crystal & space group & functional & result \\
\hline
TiTaWIr & F-43m & r2SCAN & ε″ (interband, 0.5 eV) 28; ε″ (interband, 0.75 eV) 53; ε″ (interband, 1 eV) 34; ε″ (interband, 1.25 eV) 39; ε″ (interband, 1.5 eV) 49; ε″ (interband, 2 eV) 53 \\
La2Ni4AuAs3 & P-4m2 & r2SCAN & ε″ (interband, 0.5 eV) 60; ε″ (interband, 0.75 eV) 26; ε″ (interband, 1 eV) 25; ε″ (interband, 1.25 eV) 26; ε″ (interband, 1.5 eV) 20; ε″ (interband, 2 eV) 15 \\
Ca2GaSi3 & Imm2 & r2SCAN & ε″ (interband, 3 eV) 13; ε″ (interband, 5 eV) 7.6 \\
K2NaSnAs2 & Ibam & r2SCAN+rVV10 & ε″ (interband, 0.5 eV) 2.2; ε″ (interband, 0.75 eV) 0.65; ε″ (interband, 1 eV) 0.60; ε″ (interband, 1.25 eV) 3.1; ε″ (interband, 1.5 eV) 6.7; ε″ (interband, 2 eV) 9.9 \\
CaAg2Ga5 & Immm & r2SCAN & ε″ (interband, 0.5 eV) 71; ε″ (interband, 0.75 eV) 42; ε″ (interband, 1 eV) 50; ε″ (interband, 1.25 eV) 52; ε″ (interband, 1.5 eV) 45; ε″ (interband, 2 eV) 31 \\
ScHfAu6 & C2/m & r2SCAN & ε″ (interband, 3 eV) 12; ε″ (interband, 5 eV) 12 \\
LaRu2AsN & Cmcm & r2SCAN & ε″ (interband, 0.5 eV) 60; ε″ (interband, 0.75 eV) 46; ε″ (interband, 1 eV) 30; ε″ (interband, 1.25 eV) 26; ε″ (interband, 1.5 eV) 22; ε″ (interband, 2 eV) 24 \\
Mg2HfPt3 & P-3m1 & r2SCAN & ε″ (interband, 3 eV) 6.6; ε″ (interband, 5 eV) 8.2 \\
SrMgIn4 & Immm & r2SCAN & ε″ (interband, 0.5 eV) 25; ε″ (interband, 0.75 eV) 27; ε″ (interband, 1 eV) 35; ε″ (interband, 1.25 eV) 39; ε″ (interband, 1.5 eV) 43; ε″ (interband, 2 eV) 31 \\
W2Rh9Cu & P4/mmm & r2SCAN & ε″ (interband, 0.5 eV) 62; ε″ (interband, 0.75 eV) 65; ε″ (interband, 1 eV) 72; ε″ (interband, 1.25 eV) 67; ε″ (interband, 1.5 eV) 58; ε″ (interband, 2 eV) 53 \\
Sc2RhAu & P4/mmm & r2SCAN & ε″ (interband, 0.5 eV) 24; ε″ (interband, 0.75 eV) 19; ε″ (interband, 1 eV) 22; ε″ (interband, 1.25 eV) 11; ε″ (interband, 1.5 eV) 6.5; ε″ (interband, 2 eV) 7.2 \\
ScPt2Zn3 & P6/mmm & r2SCAN & ε″ (interband, 3 eV) 10; ε″ (interband, 5 eV) 6.5 \\
Ti2Cu2Au & P4/mbm & r2SCAN & ε″ (interband, 0.5 eV) 37; ε″ (interband, 0.75 eV) 24; ε″ (interband, 1 eV) 24; ε″ (interband, 1.25 eV) 28; ε″ (interband, 1.5 eV) 27; ε″ (interband, 2 eV) 25 \\
AgAsSeS & Pm & r2SCAN & ε″ (interband, 0.5 eV) 6.5; ε″ (interband, 0.75 eV) 9.8; ε″ (interband, 1 eV) 10; ε″ (interband, 1.25 eV) 12; ε″ (interband, 1.5 eV) 13; ε″ (interband, 2 eV) 13 \\
RuAl5 & I4/mcm & r2SCAN & ε″ (interband, 0.5 eV) 48; ε″ (interband, 0.75 eV) 26; ε″ (interband, 1 eV) 19; ε″ (interband, 1.25 eV) 23; ε″ (interband, 1.5 eV) 20; ε″ (interband, 2 eV) 21 \\
Rh5Zn2SnB2 & P4/mbm & r2SCAN & ε″ (interband, 0.5 eV) 47; ε″ (interband, 0.75 eV) 51; ε″ (interband, 1 eV) 33; ε″ (interband, 1.25 eV) 25; ε″ (interband, 1.5 eV) 21; ε″ (interband, 2 eV) 20 \\
Ca7Bi3N2 & I4/mmm & r2SCAN+rVV10 & ε″ (interband, 3 eV) 6.9; ε″ (interband, 5 eV) 9.9 \\
DyCr2Ge2 & I4/mmm & r2SCAN & ε″ (interband, 3 eV) 18; ε″ (interband, 5 eV) 8.3 \\
Co3PdAl4 & P4/mmm & r2SCAN & ε″ (interband, 0.5 eV) 59; ε″ (interband, 0.75 eV) 28; ε″ (interband, 1 eV) 20; ε″ (interband, 1.25 eV) 17; ε″ (interband, 1.5 eV) 14; ε″ (interband, 2 eV) 13 \\
Y3SbP2 & P-3m1 & r2SCAN & ε″ (interband, 3 eV) 9.2; ε″ (interband, 5 eV) 9.4 \\
La5Cu2Ga5 & C2/m & r2SCAN & ε″ (interband, 0.5 eV) 82; ε″ (interband, 0.75 eV) 57; ε″ (interband, 1 eV) 38; ε″ (interband, 1.25 eV) 27; ε″ (interband, 1.5 eV) 20; ε″ (interband, 2 eV) 16 \\
La2MgZn3Ge4 & P-4m2 & r2SCAN & ε″ (interband, 3 eV) 20; ε″ (interband, 5 eV) 7.1 \\
Ba3Al2 & Cmmm & r2SCAN & ε″ (interband, 0.5 eV) 35; ε″ (interband, 0.75 eV) 27; ε″ (interband, 1 eV) 24; ε″ (interband, 1.25 eV) 18; ε″ (interband, 1.5 eV) 15; ε″ (interband, 2 eV) 10 \\
Ta2RuB2 & P4/mnc & r2SCAN & ε″ (interband, 3 eV) 19; ε″ (interband, 5 eV) 14 \\
La2PtCu3Ge4 & P-4m2 & r2SCAN & ε″ (interband, 3 eV) 11; ε″ (interband, 5 eV) 7.7 \\
Sc5NiCu4 & P4/mmm & r2SCAN & ε″ (interband, 3 eV) 8.0; ε″ (interband, 5 eV) 7.6 \\
Y4ZrAl5 & P4/mmm & r2SCAN & ε″ (interband, 0.5 eV) 19; ε″ (interband, 0.75 eV) 20; ε″ (interband, 1 eV) 25; ε″ (interband, 1.25 eV) 30; ε″ (interband, 1.5 eV) 35; ε″ (interband, 2 eV) 29 \\
SrMg2Pd2 & I4/mmm & r2SCAN & ε″ (interband, 3 eV) 6.8; ε″ (interband, 5 eV) 2.5 \\
YSn & Pnma & r2SCAN & ε″ (interband, 3 eV) 15; ε″ (interband, 5 eV) 9.3 \\
Mg8Ga2Al & Immm & r2SCAN & ε″ (interband, 0.5 eV) 52; ε″ (interband, 0.75 eV) 41; ε″ (interband, 1 eV) 44; ε″ (interband, 1.25 eV) 38; ε″ (interband, 1.5 eV) 58; ε″ (interband, 2 eV) 38 \\
Ca2ZrIr4Ga3 & P-4m2 & r2SCAN & ε″ (interband, 3 eV) 15; ε″ (interband, 5 eV) 6.8 \\
VB & I41/amd & r2SCAN & ε″ (interband, 3 eV) 16; ε″ (interband, 5 eV) 10 \\